DFT results

InZr3N4 in #221; DFT-PBE; unit-cell parameter a 4.643 angstrom; density 7.376 g/cm^3; average nearest-neighbor distance 2.321 angstrom
AlB4N3As2 in #8; DFT-PBEsol; As-site bond length averaged over the 2 nearest neighbours 2.145 angstrom
Sn4S5Se3 in #160, -1.6% isotropic strain within the (0001) plane; DFT-PBE (remark: doubtful); hole effective mass (harmonic mean over directions) 0.619 m0
Pt2NCl in P-4m2, +1.6% biaxial strain in the (001) plane; LAK; strain energy Es 3.549 meV atom⁻¹; average in-plane stress (tensile positive) 2.241 GPa
NbBiSr2O6 in #25; DFT-PBE; effective mass of electrons 1.79 m0
orthorhombic tridymite (SiO2) in C2221, -0.75% biaxial strain in the (001) plane; DFT-PBEsol; first-shell Si bond distance (max.) 1.622 angstrom; strain perpendicular to the (001) plane 0.023 %
SnSi3C2Ge2 in #156; TPSS (remark: doubtful: it includes the strain energy of another functional's geometry); formation energy 0.2 eV/atom
CuZnO2 in #99; MACE-MPA-0 (machine-learned potential) (remark: doubtful: it includes the strain energy of another functional's geometry); formation energy -0.9 eV/atom